Calculated properties

Crystal  Method  Remark  Harmonic ΔG_ads at 200 °C, 10 Pa [eV]  Harmonic ΔG_ads at 300 °C, 10 Pa [eV]  Harmonic ΔG_ads at 400 °C, 10 Pa [eV]
NHNH_ads on rhodium (211)  optB88-vdW//rev-vdW-DF2  the same calculation in rev-vdW-DF2 missed its lab check on binding energies  -1.17  -0.90  -0.63